Computed values

formula; space group; system; functional; remark; result; measured
orthorhombic Ti₅Pb; Cmmm, orthorhombic; -0.5% biaxial strain parallel to (001); DFT (PBEsol); -; average volume per atom 17.6 A^3/atom; -
cubic Y₃TlC; Pm3̄m, cubic; constrained to the Sc₃TlC lattice; DFT (r2SCAN); -; compression modulus 186 GPa; -
tetragonal Rb₂ZnSnTe₄; I4̄2m, tetragonal; -1.5% uniaxial strain parallel to [001]; DFT (PBEsol); -; average volume per atom 33.5 A^3/atom; -
tetragonal Pt₄Pd₄Ga; I4/mmm, tetragonal; -; WC; -; calculated bandgap energy 0.00 eV; -
monoclinic Cu₂HgHfS₃Se; Cm, monoclinic; -; r2SCAN0; -; calculated bandgap energy 2.33 eV; -
monoclinic MnAu₆Ag₂; C2/m, monoclinic; -1.2% biaxial strain parallel to (100); hybrid DFT (HSE06); -; "average DOS within approximately ±0.2 eV of the Fermi level 0.231 states/eV per atom; spin polarization near E_F 5.97 %; largest single-site spin moment (m_max) 4.557 μ_B"; -
rock-salt ThN; Fm-3m; -; DFT (PBEsol); -; "elastic constant C44 72.75 GPa; Voigt-Reuss-Hill Poisson ratio ν_VRH 0.295; isotropic aggregate V_P 5.093 km/s; aggregate shear-wave velocity V_S 2.747 km/s; θ_D from elastic constants 356.3 K"; Debye temperature 284 K (calorimetric)
tetragonal ordered ScAgCuIn₀.₅Ga₀.₅; P4̄m2, tetragonal; -; DFT (r2SCAN); doubtful; "polycrystalline shear modulus in the Voigt-Reuss-Hill approximation 33.55 GPa; VRH Young's modulus 90.92 GPa; Voigt-Reuss-Hill Poisson ratio ν_VRH 0.355; isotropic aggregate V_P 4.436 km/s; aggregate shear-wave velocity V_S 2.102 km/s; θ_D from elastic constants 274.5 K"; -
Ca2SnO4; Fddd; -; r2SCAN+D3(BJ); -; calculated minimum direct band gap 2.986 eV; Ca2SnO4 (Pbam): band gap 5.05 eV
cubic Pd₃In; Pm3̄m, cubic; +3.6% biaxial strain parallel to (110); DFT (PBEsol); -; "average DOS within approximately ±0.2 eV of the Fermi level 0.813 states/eV per atom; ⟨v_F⟩ 3.527 10⁵ m/s; strain energy 28.65 meV per atom; half-trace of the in-plane stress tensor (compression negative) 8.160 GPa"; -
Mn3CoNi4; P4/mmm; +3% biaxial strain in the (001) plane; PBEsol+DMFT; -; "largest screened d-shell local moment in the paramagnetic phase 2.912 μ_B; largest equal-time local magnetic moment of any d shell 3.239 μ_B"; -
tetragonal ZrPt₃; I4/mmm, tetragonal; -; GW (G0W0 from PBEsol); -; calculated bandgap energy 0.00 eV; -